DFT results

We ran SevenNet-l3i5 (machine-learned potential) on TiTa3 (C2/m, monoclinic) and found that its highest zone-centre vibration of the computed cell is 189.1 cm⁻¹. When LiAgTeBr6 (R3, rhombohedral) is calculated with HSE06+D3, the highest zone-centre vibration of the computed cell is 235.9 cm⁻¹ and the energy of mixing from Ag2TeBr6 and Li2TeBr6 in the R-3 structure is 4.295 meV/atom. We ran HSE on SrSnO3 (Cmcm) and found that its highest zone-centre vibration of the computed cell is 689.4 cm⁻¹. We ran MACE-MPA-0 (machine-learned potential) on MnFe2Al2In (I4/mmm, tetragonal) (remark: doubtful: it relaxed to a cell whose proportions differ from the given one's by over 8%) and found that its highest zone-centre vibration of the computed cell is 303.7 cm⁻¹ and its energy of mixing from MnFe2Al3 and MnFe2In3 in the P4/mmm structure is 62.62 meV/atom. We ran HSE on Ba2Mg2Se3S (Pmm2) and found that its highest zone-centre vibration of the computed cell is 308.2 cm⁻¹ and its energy of mixing from BaMgS2 and BaMgSe2 in the Pmmn structure is -8.150 meV/atom. When MgScAg4 (F-43m, cubic) is calculated with HSE, the highest zone-centre vibration of the computed cell is 251.2 cm⁻¹, the Poisson's ratio (Hill average) is 0.302, the longitudinal speed of sound in a polycrystal is 4.287 km/s, the transverse speed of sound in a polycrystal is 2.284 km/s and the elastic Debye temperature is 281.8 K. When CuAuSb4 (Fdd2, orthorhombic) is calculated with SevenNet-0 (machine-learned potential) (remark: doubtful: it relaxed to a cell whose proportions differ from the given one's by over 8%), the highest zone-centre vibration of the computed cell is 167.5 cm⁻¹. When Al4HfZrN4 (P2/m, monoclinic) is calculated with r²SCAN+D3(BJ) (remark: doubtful: the k-mesh, or the interpolation on it, may be too coarse), the highest zone-centre vibration of the computed cell is 648.5 cm⁻¹.